Calculated properties

* tetragonal iron palladium antimonide FePd6Sb in P4/mmm, tetragonal, +1.5% (001) biaxial strain: r²SCAN net magnetization 0.6 μB per atom